Computed values

Ga6SbAs5 [P31m, no. 157], (10-10)-oriented surface, thickness t = 18.2 Å | DFT-LDA (remark: doubtful: it includes the strain energy of another functional's geometry) | surface energy: 0.70 J/m²
titanium disulfide (TiS2) [I41/amd, no. 141], I dopant on a S site (I_S), site fraction 1/16 | r2SCAN meta-GGA | substitution energy: 0.32 eV
La3Ru [Pnma, no. 62] | HISS | density of states within about 0.4 eV of the Fermi level: 0.787 states/eV per atom
magnesium peroxide (MgO2) [Pa-3, no. 205], B dopant on an O site (B_O), x_B = 3.12% | r2SCAN meta-GGA | lattice constant a: 4.865 Å | mean distance from the doped site to its nearest neighbour: 1.255 Å | change in volume per atom: 1.907 %
AsSeCl [P21/m, no. 11] | DFT-LDA | hole mass (harmonic mean over directions): 1.053 m_e
TiSn2S6, V substituting for Sn in a sheet, 12.5% V | r2SCAN meta-GGA | height between the outermost atoms: 2.881 Å | mean distance from the doped site to its 6 nearest neighbours: 2.411 Å | change in area per atom: -1.466 %
SnGePb5Si [P222, no. 16] | r2SCAN meta-GGA | mean distance from Pb to its 4 nearest neighbours: 2.869 Å
In2BPAs2 [Imm2, no. 44] | r2SCAN+SOC | density of states within about 0.4 eV of the Fermi level: 0.065 states/eV per atom
Cd5ZnS5Te [P3m1, no. 156], neutral vacant Cd site (Va_Cd) (site 5 of 5), 36 atoms per supercell | DFT-LDA (remark: doubtful) | net spin moment of the cell: 0.000 μB
MgLa4N [P-1], C substituting for N, 1 in 6 | DFT-LDA | density of states within about 0.4 eV of the Fermi level: 1.020 states/eV per atom
HfIrGa5 [P4/mmm, no. 123] | GGA-PBEsol | elastic constant C33: 203.3 GPa | elastic constant C44: 50.90 GPa | Poisson's ratio (Hill average): 0.330
BaRh6Ge4 [P-6m2], neutral B interstitial, 33-atom cell, from the pure elements | DFT-LDA (remark: doubtful: it includes the strain energy of another functional's geometry) | formation energy: 0.45 eV
Tl4InI5 [Immm], (010) surface, 3.4 Å film | GGA-PBEsol | ionization energy: 4.98 eV
perovskite Ti3AlC | r2SCAN+SOC | density of states within about 0.4 eV of the Fermi level: 0.647 states/eV per atom
TaFeTe2 [P3m1], sheet, 3 layers | optB86b-vdW | magnetic moment: 0.20 μB per atom
TaMo3W2Al2 [I4mm, no. 107] | GGA-PBEsol | density of states within about 0.4 eV of the Fermi level: 0.959 states/eV per atom | shear modulus (Hill average): 58.51 GPa | Young's modulus (Hill average): 161.3 GPa | highest zone-centre vibration of the computed cell: 335.1 cm⁻¹ | energy of mixing from Ta2WAl and Mo2WAl in the P4/mmm structure: 21.80 meV/atom | Poisson's ratio (Hill average): 0.378